hexagonal CrNbC2(11-20) surface (P-6m2), film thickness 8.7 Å by PET-MAD-S 1.6 (machine-learned potential) => E_surf 2.90 J/m^2
Ti3O2 (R-3c), (10-11) surface, 8.4 Å film by DFT-PBEsol => electronic DOS in a window of about ±0.2 eV centered on the Fermi energy 0.635 states/eV per atom
orthorhombic FeCoB2 (Pmn2_1), point defect Co_Fe^{×}, 32 atoms per supercell by DFT-PBEsol => average displacement of first-nearest-neighbor atoms away from the defect site -0.011 Å, largest displacement of a host atom 0.029 Å
K2NbSbO6 (Fm-3m), Sn substituting for Nb, 1 in 4 by PET-OMAD-S (machine-learned potential) => energy of substitution 5.55 eV
monoclinic ZrSnS2Se2 (Pm) by PET-OMAD-S+D3(BJ) (machine-learned potential) => G_VRH 24.34 GPa, Young's modulus (Voigt–Reuss–Hill average) 61.41 GPa, ν_H 0.262
monoclinic GeTi2O6(001) surface (C2), film thickness 11.9 Å by DFT-PBE => electron affinity (EA) 3.65 eV
trigonal BeZn2SSe2(11-20) surface (P3m1), film thickness 9.5 Å by r2SCAN+D4 (remark: doubtful: it includes the strain energy of another functional's geometry) => E_surf 0.40 J/m^2
orthorhombic ordered Sn0.5Ge0.5O2 (Cmmm), point defect In_Sn, on 1 of 4 sublattice sites by DFT (LDA) (remark: doubtful: it includes the strain energy of another functional's geometry) => energy of substitution 2.12 eV
orthorhombic LiAg2Br3 (Cmmm) by DFT-PBE => calculated minimum direct band gap 2.726 eV
MgCdZn4O6 (P1), Ga substituting for Zn (site 4 of 4), 1 in 8 by DFT-PBE => calculated largest energy gap near the Fermi level 0.659 eV, calculated highest occupied to lowest unoccupied eigenvalue gap 0.000 eV
Heusler NbRu2Al(110) surface, film thickness 8.7 Å by PW91 => calculated electronic band gap 0.00 eV
lacunar spinel V4GaS8(001) surface (F-43m), film thickness 14.4 Å by WC => net spin moment 0.25 μB/atom